First-principles data

| Formula | Space group | Theory | Result |
|---|---|---|---|
| monoclinic Y₃Ag₈ intermetallic | C2/m, #12 | r²SCAN | heat of formation -0.21 eV/atom |
| Gd(OH)2I | P21/m | HSE06 | calculated smallest direct band-gap energy Eg,dir 3.75 eV; bandgap calculated with spin–orbit coupling (SOC) 3.37 eV |
| tetragonal barium gadolinium scandium oxide BaGd₂Sc₂O₇ | P4₂/mnm, #136 | r²SCAN | Vzz at the Ba nucleus -12.1 ×10²¹ V/m²; barium electric field gradient (EFG) asymmetry parameter 0.51; magnitude of CQ(Ba) 69.1 MHz; frequency of the uppermost Ba NQR line 36.0 MHz; Vzz at the Gd nucleus 10.1 ×10²¹ V/m²; gadolinium electric field gradient (EFG) asymmetry parameter 0.47 |
| orthorhombic YPd₄Al intermetallic | Cmmm, #65 | r²SCAN | stiffness coefficient c44 24.0 GPa; stiffness coefficient c55 70.0 GPa; stiffness coefficient c66 39.1 GPa |
| monoclinic La₄Ni₂Sn₅ intermetallic | C2/m, #12 | r²SCAN | DOS at the Fermi level (SOC included) 0.54 per eV per atom |
| rhombohedral aluminum chloride AlCl₃ | R3̄, #148 | r²SCAN+rVV10 | ΔE(VB1–VB2) 0.00 eV |
| trigonal rubidium scandium plutonium bromide RbScPuBr₆ | P3̄1c, #163 | r²SCAN+rVV10 shifted to the HSE06 gap | calculated energy difference ΔE (absorption onset minus band gap) 0.05 eV; direct-transition absorption onset at α = 10 × 10⁴ cm⁻¹ 0.86 eV; optical absorption coefficient for vertical transitions at a wavelength of 589 nm 1.2 per μm; photovoltaic efficiency limit of a 0.5 μm film from direct optical transitions 19.9 % |
| tetragonal In₃Te₂Se | I4/mmm, #139 | r²SCAN+rVV10 | color coordinate L* 66; colour parameter a* -7; CIELAB yellow-blue coordinate b* -21; CIELAB chroma C* 22 |